Computed values

| compound | symmetry | system | theory | remark | energy of formation [eV] |
|---|---|---|---|---|---|
| Mg3MnO4 | Cmmm | point defect v(Mg)⁰ (site 2 of 2), 32-atom cell, from the pure elements | WC | doubtful: it includes the strain energy of another functional's geometry | 3.61 |